Simulation summary

Crystal, Case, Theory, Remark, avg. static dielectric constant κ, Static relative permittivity along the a axis, Static permittivity εb, Static dielectric constant along c
perovskite CaTiO3 with 1 Ti substituting for Ca and 1 Ca vacancy per 8 formula units, "lowest arrangement found, stress-free, space group Pmm2, pseudocubic axes a ≤ b ≤ c, single domain at 0 K and fixed strain", DFT (PBEsol), "the same calculation in r2SCAN+rVV10 missed its lab check; a very soft mode makes the permittivity uncertain along one axis; the cell is polar, so this may be a frozen ferroelectric's response; r2SCAN+rVV10 overestimates undoped CaTiO3's permittivity", 115, 196, 118, 29.9